We ran DFT-PBEsol on tetragonal PbTiO3 (P4mm) and found that its calculated lowest direct band-gap energy E_dir is 2.334 eV.